Calculated properties

At the MS-B86bl level, Sr3Bi2O8 (R-3m) (remark: doubtful) shows a hole effective mass (harmonic mean over directions) of 0.993 m_e.
According to r²SCAN, YFeB2O6 (R-3) (remark: not the ground state) has a hole effective mass (harmonic mean over directions) of 1.604 m_e and a largest local spin magnetic moment μ_spin of 4.137 Bohr magnetons.
According to r²SCAN, CdGa2SnAs4 (I-42m) (remark: doubtful: the gap is so narrow that the bands may be inverted) has a hole effective mass (harmonic mean over directions) of 0.046 m_e.
According to SCAN+rVV10, Mg2Pb3S5 (R-3m) has a hole effective mass (harmonic mean over directions) of 0.249 m_e.
According to optB88-vdW, Be2Ge2P3Sb (C2) has a hole effective mass (harmonic mean over directions) of 0.204 m_e.
According to PBEsol, K3ScBr6 (C2/m) (remark: doubtful) has a hole effective mass (harmonic mean over directions) of 5.401 m_e.
According to r2SCAN-L, ordered Ga0.5Al0.5BN2 (R3m) has a hole effective mass (harmonic mean over directions) of 0.660 m_e.
At the vdW-DF3-opt1 level, ordered Hf0.75Zr0.25O2 (P2/m) shows a hole effective mass (harmonic mean over directions) of 1.957 m_e.
At the PBEsol level, LaLuO3 (P63/mmc) shows a hole effective mass (harmonic mean over directions) of 2.602 m_e, a shear modulus (VRH average) of 60.06 GPa, a Young's modulus (Voigt–Reuss–Hill average) of 157.6 GPa, an elastic stiffness coefficient c11 of 229.0 GPa and an elastic stiffness coefficient c12 of 122.8 GPa.
At the WC level, LiK2BiI6 (R3) (remark: doubtful) shows a hole effective mass (harmonic mean over directions) of 1.076 m_e.
According to N12, AuTaO3 (R-3c) has a hole effective mass (harmonic mean over directions) of 1.302 m_e, a shear modulus (VRH average) of 74.99 GPa, a Young's modulus (Voigt–Reuss–Hill average) of 201.7 GPa, an elastic stiffness coefficient c11 of 312.7 GPa and an elastic stiffness coefficient c12 of 149.2 GPa.
At the PBEsol+D3 level, NaSrBi (F-43m) (remark: doubtful) shows a hole effective mass (harmonic mean over directions) of 2.933 m_e.
According to PBEsol, NaSeO4 (P-1) (remark: doubtful) has a hole effective mass (harmonic mean over directions) of 7.719 m_e.
At the sX-LDA level, Na2AlF5 (P4/mmm) (remark: doubtful) shows a hole effective mass (harmonic mean over directions) of 2.771 m_e.
At the SOGGA level, HgBe4SSe4 (R3m) shows a hole effective mass (harmonic mean over directions) of 0.414 m_e.
At the HISS+SOC level, Zn2SnTe2Se2 (P2) shows a hole effective mass (harmonic mean over directions) of 0.254 m_e and an energy relative to the composition-weighted average of Zn2SnSe4 and Zn2SnTe4 in their P-42m forms of 17.75 meV atom⁻¹.
At the SCAN+rVV10 level, La4TeSe3At4 (Cm) shows a hole effective mass (harmonic mean over directions) of 0.661 m_e.
At the TASK level, Li2TeO3 (P321) shows a hole effective mass (harmonic mean over directions) of 2.401 m_e.
According to LDA, ordered AlP0.25As0.25Sb0.5 (I-42m) has a hole effective mass (harmonic mean over directions) of 0.224 m_e and a highest Γ-point phonon frequency of the simulation cell of 384.9 cm-1.
According to MS-PBEl, HfSiC2 (P63mc) has a hole effective mass (harmonic mean over directions) of 0.452 m_e.
At the r²SCAN level, CsRbHfCl4Br2 (I-4m2) (remark: doubtful) shows a hole effective mass (harmonic mean over directions) of 1.501 m_e.
According to HISS, Mg5NiO6 (C2/m) has a hole effective mass (harmonic mean over directions) of 1.266 m_e and a largest local spin magnetic moment μ_spin of 1.756 Bohr magnetons.
At the HISS level, SnPbGe3Si3 (Pm) shows a hole effective mass (harmonic mean over directions) of 0.106 m_e and an energy relative to the composition-weighted average of Sn2Ge3Si3 and Pb2Ge3Si3 in their Amm2 forms of 1.496 meV atom⁻¹.
At the PBEsol level, ordered Cs0.25Na0.25K0.5I (P2/m) shows a hole effective mass (harmonic mean over directions) of 0.987 m_e, a shear modulus (VRH average) of 5.73 GPa, a Young's modulus (Voigt–Reuss–Hill average) of 14.88 GPa, a ν_VRH of 0.298 and a polycrystalline longitudinal elastic wave velocity vl of 2.386 km/s.